First-principles data

B1 magnesium sulphide, temperature: 300 | DFT-HSE06 | phonon thermal conductivity in the direction of highest conductivity at 300 K from HSE06 Boltzmann transport calculations: 15.76 W/mK | orientation-averaged phonon thermal conductivity at 300 K excluding phonon-isotope scattering (BTE with the HSE06 hybrid functional): 16.48 W/mK | Γ_4ph/Γ_total of heat-carrying modes (300 K, BTE, HSE06): 20.6 % | phonon mean-free-path at a normalised accumulated thermal conductivity of 0.5 at 300 K (Peierls–Boltzmann equation, HSE06): 16.9 nm | lattice thermal conductivity along the a axis at 300 K from the Boltzmann transport equation with HSE06: 15.76 W/mK | κL along b at 300 K (BTE, HSE06): 15.76 W/mK
Al2SiSe (I-42d, No. 122), temperature: 300 | DFT-HSE06 | phonon thermal conductivity in the direction of highest conductivity at 300 K from HSE06 Boltzmann transport calculations: 18.05 W/mK | orientation-averaged phonon thermal conductivity at 300 K excluding phonon-isotope scattering (BTE with the HSE06 hybrid functional): 18.54 W/mK | Γ_4ph/Γ_total of heat-carrying modes (300 K, BTE, HSE06): 7.6 % | phonon mean-free-path at a normalised accumulated thermal conductivity of 0.5 at 300 K (Peierls–Boltzmann equation, HSE06): 120.3 nm | lattice thermal conductivity along the a axis at 300 K from the Boltzmann transport equation with HSE06: 18.05 W/mK | κL along b at 300 K (BTE, HSE06): 18.05 W/mK